Calculated properties

formula  space group  system  method  remark  result
YNbO₄  P2/c  (001) surface plane, 7.9 Å thick layer  PBEsol  -  ⟨dNN⟩ 1.933 Å; film thickness (nucleus to nucleus) 7.205 Å; smallest interatomic separation 1.832 Å
Na3As-type Li₃P  -  (10-10) surface plane, 7.3 Å thick layer  PBEsol  -  ⟨dNN⟩ 2.333 Å; film thickness (nucleus to nucleus) 5.931 Å; smallest interatomic separation 2.254 Å
GaInAsSb  R3m  (11-20) surface, 4.3 Å film  PBEsol  -  ⟨dNN⟩ 2.513 Å; film thickness (nucleus to nucleus) 2.803 Å; smallest interatomic separation 2.428 Å
ZrS₂  P2₁/c  (001) surface plane, 12.4 Å thick layer  PBEsol  -  ⟨dNN⟩ 2.474 Å; film thickness (nucleus to nucleus) 11.73 Å; smallest interatomic separation 2.351 Å
RhCuAl₄  I422  (100) surface plane, 12.0 Å thick layer  PBEsol  -  ⟨dNN⟩ 2.492 Å; film thickness (nucleus to nucleus) 10.48 Å; smallest interatomic separation 2.451 Å
FeCoB  Fmmm  (110) surface plane, 3.5 Å thick layer  PBEsol  -  ⟨dNN⟩ 1.958 Å; film thickness (nucleus to nucleus) 2.447 Å; smallest interatomic separation 1.829 Å
LaFe₂P₂  I4/mmm  (101) surface plane, 10.7 Å thick layer  PBEsol  doubtful  ⟨dNN⟩ 2.334 Å; film thickness (nucleus to nucleus) 9.650 Å; smallest interatomic separation 2.125 Å
chalcopyrite CuInSe₂  I-42d  (110) surface plane, 4.1 Å thick layer  PBEsol  -  ⟨dNN⟩ 2.420 Å; film thickness (nucleus to nucleus) 2.693 Å; smallest interatomic separation 2.318 Å
L12 LaTl₃  -  (111) surface plane, 5.5 Å thick layer  PBEsol  -  ⟨dNN⟩ 3.117 Å; film thickness (nucleus to nucleus) 2.875 Å; smallest interatomic separation 3.086 Å
delta-CdI₂O₆  -  nanosheet, 1L  PBE+D3(BJ)  -  ⟨dNN⟩ 1.895 Å; separation of the outermost nuclei along the surface normal 7.401 Å; unit-cell edge length a 5.684 Å; lattice parameter b 5.916 Å
Ga2NP  P3m1  (11-20) surface, 7.0 Å film  PBEsol  -  ⟨dNN⟩ 1.998 Å; film thickness (nucleus to nucleus) 6.348 Å; smallest interatomic separation 1.853 Å
GeSb₂Te₄  R3m  nanosheet, 1L  rev-vdW-DF2  -  ⟨dNN⟩ 2.981 Å; separation of the outermost nuclei along the surface normal 11.15 Å; unit-cell edge length a 4.236 Å
HgSO₄  Pmn2₁  (100) surface plane, 6.6 Å thick layer  PBEsol  -  ⟨dNN⟩ 1.605 Å; film thickness (nucleus to nucleus) 5.436 Å; smallest interatomic separation 1.476 Å
Mn2Fe2Co  Cm  (010) surface, 4.8 Å film  PBEsol  doubtful  ⟨dNN⟩ 2.354 Å; film thickness (nucleus to nucleus) 3.682 Å; smallest interatomic separation 2.323 Å
Ni₃Al₄  C2/m  (001) surface plane, 9.0 Å thick layer  PBEsol  -  ⟨dNN⟩ 2.377 Å; film thickness (nucleus to nucleus) 7.415 Å; smallest interatomic separation 2.340 Å
VBr3  R-3  sheet, 1 layer  rev-vdW-DF2  -  ⟨dNN⟩ 2.527 Å; separation of the outermost nuclei along the surface normal 2.916 Å; unit-cell edge length a 6.470 Å
FePd₂Ni₄  C2/m  (100) surface plane, 4.2 Å thick layer  PBEsol  -  ⟨dNN⟩ 2.441 Å; film thickness (nucleus to nucleus) 3.584 Å; smallest interatomic separation 2.354 Å
ordered Ge₀.₅Si₀.₅P  Cm  nanosheet, 1L  PBE+D3(BJ)  -  ⟨dNN⟩ 2.301 Å; separation of the outermost nuclei along the surface normal 4.834 Å; unit-cell edge length a 3.591 Å; lattice parameter b 20.68 Å
HfZrNbN₃  P3m1  (11-20) surface plane, 4.8 Å thick layer  PBE  -  ⟨dNN⟩ 2.161 Å; film thickness (nucleus to nucleus) 3.134 Å; smallest interatomic separation 2.127 Å
rhombohedral Bi  R-3m  (0001) surface plane, 11.6 Å thick layer  r2SCAN  -  ⟨dNN⟩ 3.074 Å; film thickness (nucleus to nucleus) 10.01 Å; smallest interatomic separation 3.071 Å
Cs₂SnBr₂I₄  I4/mmm  (101) surface plane, 13.6 Å thick layer  PBE  -  ⟨dNN⟩ 3.030 Å; film thickness (nucleus to nucleus) 10.36 Å; smallest interatomic separation 2.677 Å
ordered W₀.₅Mo₀.₅  Cmmm  (010) surface plane, 4.4 Å thick layer  PBEsol  -  ⟨dNN⟩ 2.564 Å; film thickness (nucleus to nucleus) 2.027 Å; smallest interatomic separation 2.564 Å
ordered Mg₀.₂₅Cd₀.₂₅Zn₀.₅S  P3m1  (11-20) surface plane, 7.8 Å thick layer  PBEsol  -  ⟨dNN⟩ 2.315 Å; film thickness (nucleus to nucleus) 6.515 Å; smallest interatomic separation 2.238 Å
ordered CuCl₀.₅I₀.₅  Pmc2₁  (010) surface plane, 7.0 Å thick layer  PBE  -  ⟨dNN⟩ 2.376 Å; film thickness (nucleus to nucleus) 3.730 Å; smallest interatomic separation 2.245 Å
CrFe₂  -  (10-10) slab, approx. thickness: 10 Å, orientation: {211} (parent cubic basis), substitution: Mn for outermost Fe  PBEsol  doubtful  ⟨dNN⟩ 2.398 Å; separation of the outermost nuclei along the surface normal 9.068 Å; dNN between a substituted site and the rest of the film 2.394 Å
eta2-AlCu  -  (100) surface plane, 6.0 Å thick layer  PBE  -  ⟨dNN⟩ 2.443 Å; film thickness (nucleus to nucleus) 4.717 Å; smallest interatomic separation 2.408 Å
MoFeAl₆  C2/m  (010) surface plane, 7.3 Å thick layer  PBEsol  doubtful  ⟨dNN⟩ 2.559 Å; film thickness (nucleus to nucleus) 5.949 Å; smallest interatomic separation 2.404 Å
YScN₂  P4/mmm  (110) surface plane, 9.4 Å thick layer  PBEsol  -  ⟨dNN⟩ 2.229 Å; film thickness (nucleus to nucleus) 7.132 Å; smallest interatomic separation 2.114 Å
ordered GaP₀.₅Sb₀.₅  P3m1  (11-20) surface plane, 8.3 Å thick layer  PBE  -  ⟨dNN⟩ 2.435 Å; film thickness (nucleus to nucleus) 7.252 Å; smallest interatomic separation 2.332 Å
ordered Ga₀.₅Al₀.₅N  P4/mmm  (110) surface plane, 14.5 Å thick layer  PBEsol  -  ⟨dNN⟩ 2.054 Å; film thickness (nucleus to nucleus) 12.58 Å; smallest interatomic separation 1.991 Å
Pt2GeSi  Pmn21  (100) surface, 3.6 Å film  PBEsol  -  ⟨dNN⟩ 2.444 Å; film thickness (nucleus to nucleus) 2.986 Å; smallest interatomic separation 2.410 Å
ordered W₀.₅Mo₀.₅O₂  Cmmm  (010) surface plane, 3.5 Å thick layer  PBEsol  -  ⟨dNN⟩ 1.949 Å; film thickness (nucleus to nucleus) 2.709 Å; smallest interatomic separation 1.908 Å